Simulation summary

Task: estimate the HSEsol result for Rh2CuAl (space group P4/mmm) (remark: doubtful: differences from other cells or methods may come from unequal k-meshes, smearings or other settings; without LO-TO splitting).
Answer: highest Γ-point phonon frequency 316 cm^-1